When intermetallic ScZrNi4Al2 (P-6m2) is calculated with PET-OMat-S (machine-learned potential), the c44 is 51.54 GPa, the Poisson's ratio (Hill) is 0.313, the longitudinal sound speed in the polycrystalline material is 5.867 km s⁻¹, the transverse acoustic velocity v_T in polycrystalline form is 3.063 km s⁻¹ and the Debye temperature from elastic constants is 417.4 K.
We ran PET-OMat-S (machine-learned potential) on intermetallic TaWV4 (Cmmm) and found that its E_f is 0.00 eV/atom.
We ran optPBE-vdW on CaSn2 (P-3m1) and found that its c44 is 23.80 GPa, its Poisson's ratio (Hill) is 0.296, its longitudinal sound speed in the polycrystalline material is 3.447 km s⁻¹, its transverse acoustic velocity v_T in polycrystalline form is 1.854 km s⁻¹ and its Debye temperature from elastic constants is 196.2 K.
We ran EAM (force field) on intermetallic MgZrCu (P4/nmm) (remark: doubtful: it relaxed to a cell whose proportions differ from the given one's by over 8%) and found that its arithmetic mean of the Voigt and Reuss shear moduli is 27.66 GPa, its E_VRH is 72.22 GPa, its c11 is 79.54 GPa, its c12 is 57.14 GPa, its c13 is 50.76 GPa and its c33 is 80.03 GPa.